monoclinic rubidium metasilicate (space group No. 14) by r2SCAN meta-GGA -> electron density of states mass 0.48 m_e, effective density of conduction states at 300 K 8.2e+18 per cm³, distance to the next conduction band 0.55 eV, hole density of states mass 21 m_e, effective density of valence states at 300 K 2.5e+21 per cm³, distance to the next valence band 0.00 eV